formula; system; functional; remark; result
amorphous 2:2:1 indium-gallium-zinc oxide; "In atom (bonded to 6 O; 2.75 Å from the defect) at interstitial H (charge +1; as a hydroxyl; nearest metals In at 2.3 Å, In at 2.6 Å, In at 2.7 Å, In at 2.7 Å and Ga at 3.0 Å)"; LAK on r2SCAN geometries; "such values missed their lab check, which had only other elements; a learned potential made the glass; includes a lasting rearrangement of the glass; the sign means little, as η is near 1"; quadrupole coupling C_Q of ¹¹⁵In -135 MHz
a-InGaZnO₄ (low density, 4.75 g/cc); "In atom (bonded to 5 O; 2.72 Å from the defect) at interstitial H (charge -1; as a hydroxyl; nearest metals Zn at 2.5 Å, In at 2.7 Å, In at 2.7 Å, Ga at 2.9 Å and Ga at 3.6 Å)"; HSE06 on r2SCAN geometries; "such values missed their lab check, which had only other elements; a learned potential made the glass; it may ionize in a larger cell; metals trap two of the electrons, and in HSE06 such forms are almost never as stable as charge +1"; quadrupole coupling C_Q of ¹¹⁵In -336 MHz
amorphous In-Ga-Zn oxide (In:Ga:Zn = 4:1:1); In atom (bonded to 5 O at 2.06 to 2.22 Å), defect-free, quenched sample 3; LAK on r2SCAN geometries; "such values missed their lab check, which had only other elements; a learned potential made the glass"; quadrupole coupling C_Q of ¹¹⁵In -156 MHz
amorphous 3:1:2 indium-gallium-zinc oxide; "In atom (bonded to 6 O; 3.41 Å from the defect) at an O vacancy (charge 0; the missing O was bonded to 3 In and 1 Zn; nearest metals Zn at 1.5 Å, In at 2.0 Å, In at 2.4 Å, In at 2.7 Å and In at 3.4 Å)"; r2SCAN; "such values missed their lab check, which had only other elements; a learned potential made the glass; includes a lasting rearrangement of the glass"; "quadrupole coupling C_Q of ¹¹⁵In 163 MHz; field-gradient asymmetry η 0.43"
amorphous 2:1:2 indium-gallium-zinc oxide; "In atom (bonded to 6 O; to 5 O without the defect; 3.17 Å from the defect) at interstitial H (charge -1; as H on metal; nearest metals Ga at 1.7 Å, In at 1.9 Å, In at 3.0 Å, Ga at 3.0 Å and In at 3.2 Å)"; HSE06 on r2SCAN geometries; "such values missed their lab check, which had only other elements; a learned potential made the glass; usually not the lowest form at this charge"; quadrupole coupling C_Q of ¹¹⁵In -254 MHz
a-InGaO (In:Ga = 1:1); In atom (bonded to 5 O at 2.10 to 2.15 Å), quenched structure 2, no defects; r2SCAN with semicore states; "such values missed their lab check, which had only other elements; a learned potential made the glass"; quadrupole coupling C_Q of ¹¹⁵In -164 MHz
amorphous In-Zn oxide (In:Zn = 1:5); "In atom (bonded to 5 O; to 6 O without the defect; 2.17 Å from the defect) at an O vacancy (charge 0; the missing O was bonded to 1 In and 3 Zn; nearest metals Zn at 1.7 Å, Zn at 1.8 Å, Zn at 2.1 Å, In at 2.2 Å and Zn at 2.9 Å)"; r2SCAN; "such values missed their lab check, which had only other elements; a learned potential made the glass; it may ionize in a larger cell; the sign means little, as η is near 1"; "quadrupole coupling C_Q of ¹¹⁵In -135 MHz; field-gradient asymmetry η 0.93"
amorphous 2:1:3 indium-gallium-zinc oxide; "In atom (with a share of the trapped electrons; neighbours O at 2.19, 2.31, 2.38 and 2.46 Å; nearest metal Zn at 3.14 Å; 3.68 Å from the defect) at interstitial H (charge -1; as a hydroxyl; nearest metals In at 2.5 Å, Zn at 2.7 Å, In at 2.8 Å, In at 2.8 Å and In at 3.1 Å)"; r2SCAN; "such values missed their lab check, which had only other elements; a learned potential made the glass; it may ionize in a larger cell; metals trap two of the electrons, and in HSE06 such forms are almost never as stable as charge +1; includes a lasting rearrangement of the glass"; "quadrupole coupling C_Q of ¹¹⁵In -160 MHz; field-gradient asymmetry η 0.85"
a-InGaO (In:Ga = 3:1); In atom (bonded to 5 O at 2.07 to 2.23 Å), quenched structure 4, no defects; r2SCAN; "such values missed their lab check, which had only other elements; a learned potential made the glass"; "quadrupole coupling C_Q of ¹¹⁵In 133 MHz; field-gradient asymmetry η 0.71"
amorphous 5:1:6 indium-gallium-zinc oxide; "In atom (bonded to 5 O; to 4 O without the defect; 3.44 Å from the defect) at interstitial H (charge -1; as H on metal; nearest metals Zn at 1.7 Å, Zn at 1.7 Å, Ga at 2.8 Å, Zn at 3.0 Å and In at 3.1 Å)"; r2SCAN; "such values missed their lab check, which had only other elements; a learned potential made the glass; usually not the lowest form at this charge"; "quadrupole coupling C_Q of ¹¹⁵In 265 MHz; field-gradient asymmetry η 0.20"
amorphous In-Ga-Zn oxide (In:Ga:Zn = 10:1:1); "In atom (bonded to 6 O; to 5 O without the defect; 3.97 Å from the defect) at interstitial H (charge -1; as a hydroxyl; nearest metals In at 2.4 Å, In at 2.5 Å, In at 2.6 Å, In at 2.7 Å and In at 2.9 Å)"; LAK on r2SCAN geometries; "such values missed their lab check, which had only other elements; a learned potential made the glass; the structure isn't a minimum in HSE06; it may ionize in a larger cell; metals trap two of the electrons, and in HSE06 such forms are almost never as stable as charge +1; includes a lasting rearrangement of the glass"; quadrupole coupling C_Q of ¹¹⁵In 125 MHz
amorphous 1:1:4 indium-gallium-zinc oxide; "In atom (bonded to 5 O; 2.86 Å from the defect) at interstitial H (charge -1; as a hydroxyl; nearest metals Zn at 2.2 Å, Zn at 2.4 Å, Zn at 2.4 Å, Ga at 2.6 Å and In at 2.9 Å)"; HSE06 on r2SCAN geometries; "such values missed their lab check, which had only other elements; a learned potential made the glass; it may ionize in a larger cell; metals trap two of the electrons, and in HSE06 such forms are almost never as stable as charge +1"; quadrupole coupling C_Q of ¹¹⁵In 334 MHz
amorphous 3:1:1 indium-gallium-zinc oxide; In atom (bonded to 5 O at 2.09 to 2.21 Å), quenched structure 4, no defects; HSE06 on r2SCAN geometries; "such values missed their lab check, which had only other elements; a learned potential made the glass"; quadrupole coupling C_Q of ¹¹⁵In 240 MHz
amorphous 1:3:2 indium-gallium-zinc oxide; "In atom (bonded to 5 O; 4.00 Å from the defect) at an O vacancy holding one H (charge +1; as H on metal; the missing O was bonded to 2 In, 1 Ga and 1 Zn; nearest metals Ga at 1.7 Å, In at 2.1 Å, In at 2.6 Å, Zn at 2.6 Å and Ga at 3.7 Å)"; r2SCAN; "such values missed their lab check, which had only other elements; a learned potential made the glass"; "quadrupole coupling C_Q of ¹¹⁵In -100 MHz; field-gradient asymmetry η 0.09"
amorphous 5:1:3 indium-gallium-zinc oxide; In atom (bonded to 6 O at 2.17 to 2.49 Å), quenched structure 2, no defects; r2SCAN; "such values missed their lab check, which had only other elements; a learned potential made the glass"; "quadrupole coupling C_Q of ¹¹⁵In 207 MHz; field-gradient asymmetry η 0.57"
amorphous 2:1:1 indium-gallium-zinc oxide; "In atom (with a share of the trapped electrons; neighbours O at 2.18, 2.20, 2.22 and 2.23 Å; nearest metal In at 3.09 Å; 2.04 Å from the defect) at an O vacancy (charge 0; the missing O was bonded to 3 In and 1 Zn; nearest metals In at 1.8 Å, In at 2.0 Å, Zn at 2.1 Å, In at 2.6 Å and Ga at 3.3 Å)"; LAK on r2SCAN geometries; "such values missed their lab check, which had only other elements; a learned potential made the glass"; "quadrupole coupling C_Q of ¹¹⁵In 141 MHz; field-gradient asymmetry η 0.85"